Formula	Space group	Case	Functional	Remark	Result	experiment
monoclinic Cd10SSeTe8	No. 12	-	LDA	-	density of states within about 0.4 eV of the Fermi level 0.370 states/eV per atom	-
Hf<sub>3</sub>ScC<sub>2</sub>Te<sub>2</sub>	P-6m2	-	MS2	-	density of states within about 0.4 eV of the Fermi level 0.318 states/eV per atom	-
PtMn	P4/mmm	-	HSE06	doubtful: the run may have ended in a false, metastable or unconverged electronic or spin state	density of states within about 0.4 eV of the Fermi level 0.245 states/eV per atom; largest spin moment on one atom 4.410 μB	ordered moment 4.3 μB (tetragonal, for Mn, 290 K)
GePb<sub>8</sub>C<sub>3</sub>	P3m1	(0001) biaxial strain, ε = +0.5%	r2SCAN+rVV10	-	density of states within about 0.4 eV of the Fermi level 0.403 states/eV per atom; energy relative to the unstrained cell 0.232 meV/atom; mean in-plane stress, positive in tension 0.523 GPa	-
Fe	Fm-3m	parallel spin configuration	PBEsol+SOC	-	density of states within about 0.4 eV of the Fermi level 1.650 states/eV per atom; largest spin moment on one atom 0.003 μB	Fe (γ (fcc)): ordered moment 0.7 μB (for Fe, precipitates in fcc copper, 1.5-4.6 K, neutron diffraction)
Al<sub>12</sub>W<sub>2</sub>NbTi	Pmmm	+1% [100] uniaxial strain	HSE03	-	density of states within about 0.4 eV of the Fermi level 0.271 states/eV per atom	-
Mn<sub>3</sub>V<sub>6</sub>TiZr<sub>2</sub>	Immm	-1% [001] uniaxial strain	PBEsol	-	density of states within about 0.4 eV of the Fermi level 1.037 states/eV per atom; energy relative to the unstrained cell 0.953 meV/atom; uniaxial stress, positive in tension -2.353 GPa	-
IrCo6Ni5	Cmmm	-	PBEsol	-	density of states within about 0.4 eV of the Fermi level 1.226 states/eV per atom; spin polarisation near the Fermi level -49.19 %; largest spin moment on one atom 1.703 μB	-
MgNiGaO4	Imma	-	BEEF-vdW	-	density of states within about 0.4 eV of the Fermi level 0.192 states/eV per atom; spin polarisation near the Fermi level 80.41 %; largest spin moment on one atom 0.769 μB	-
C3HFTe3	P21/c	at 4 GPa	r2SCAN+D3(BJ)	-	density of states within about 0.4 eV of the Fermi level 0.142 states/eV per atom	-
ZnAs2	Pa-3	-	PBEsol+D3(BJ)	-	density of states within about 0.4 eV of the Fermi level 0.523 states/eV per atom	-
MgCdRh8Zn4Si2	I4/mmm	+3% shear strain between [001] and [100]	HSE06	-	density of states within about 0.4 eV of the Fermi level 0.250 states/eV per atom; energy relative to the unstrained cell 3.959 meV/atom; shear stress 3.057 GPa	-
Co<sub>6</sub>ZrP<sub>4</sub>	P-6m2	+2.4% (10-10) biaxial strain, out-of-plane dimension fixed	LDA	-	density of states within about 0.4 eV of the Fermi level 0.723 states/eV per atom	-
AlIn<sub>5</sub>P<sub>3</sub>Sb<sub>3</sub>	Amm2	+2.4% strain along the [010] axis, no transverse cell relaxation	r2SCAN	-	density of states within about 0.4 eV of the Fermi level 0.350 states/eV per atom; energy relative to the unstrained cell 5.271 meV/atom; uniaxial stress, positive in tension 2.757 GPa	-
HfTi2PdNi3P4	Pm	on the lattice of HfTi2PdNi3As4	PBEsol	-	density of states within about 0.4 eV of the Fermi level 0.431 states/eV per atom; shear modulus (Hill average) 66.34 GPa; Young's modulus (Hill average) 165.2 GPa; Poisson's ratio (Hill average) 0.245; longitudinal speed of sound in a polycrystal 5.396 km/s; transverse speed of sound in a polycrystal 3.134 km/s	-
V<sub>2</sub>Se<sub>3</sub>	P-31c	-	PBEsol	doubtful: it relaxed to a cell whose proportions differ from the given one's by over 8%	density of states within about 0.4 eV of the Fermi level 0.795 states/eV per atom; spin polarisation near the Fermi level 11.58 %; largest spin moment on one atom 1.607 μB	-
CuNi<sub>2</sub>Sc<sub>3</sub>	P-3m1	(0001) biaxial strain, ε = -0.8%	PBEsol	-	density of states within about 0.4 eV of the Fermi level 0.709 states/eV per atom; energy relative to the unstrained cell 1.105 meV/atom; mean in-plane stress, positive in tension -1.531 GPa	-
Ti2S2TeSe	Pmc21	-	vdW-DF-C09	-	density of states within about 0.4 eV of the Fermi level 0.388 states/eV per atom	-
NbW<sub>5</sub>Ta<sub>6</sub>	Immm	-1.5% (001) biaxial strain, out-of-plane dimension fixed	HISS	-	density of states within about 0.4 eV of the Fermi level 0.687 states/eV per atom; energy relative to the unstrained cell 12.84 meV/atom; mean in-plane stress, positive in tension -8.694 GPa	-
Sr2Ni2SnSi3	Cm	+1.5% uniaxial strain along [100], other dimensions held	r2SCAN	-	density of states within about 0.4 eV of the Fermi level 0.428 states/eV per atom; energy relative to the unstrained cell 1.646 meV/atom; uniaxial stress, positive in tension 1.704 GPa	-
Al<sub>3</sub>Ni<sub>2</sub>Ru<sub>4</sub>Ti<sub>2</sub>Si	I4mm	(001) biaxial strain, ε = -1%	r2SCAN	-	density of states within about 0.4 eV of the Fermi level 0.332 states/eV per atom; energy relative to the unstrained cell 3.867 meV/atom; mean in-plane stress, positive in tension -4.501 GPa	-
Nb4GaC3	P63/mmc	-0.8% biaxial strain in the (0001) plane	PBEsol	-	density of states within about 0.4 eV of the Fermi level 0.305 states/eV per atom; energy relative to the unstrained cell 2.521 meV/atom; mean in-plane stress, positive in tension -3.774 GPa	-
FePt2	I41/amd	spins alternating (110) planes	r2SCAN	-	density of states within about 0.4 eV of the Fermi level 0.815 states/eV per atom; largest spin moment on one atom 3.521 μB; energy relative to the ferromagnetic start 181.5 meV per Fe atom	-
MgFeMnV	P4<sub>2</sub>/mmc	-	r2SCAN+rVV10	doubtful	density of states within about 0.4 eV of the Fermi level 0.468 states/eV per atom; spin polarisation near the Fermi level 13.61 %; largest spin moment on one atom 3.606 μB; energy relative to the F-43m order 9.078 meV/atom	-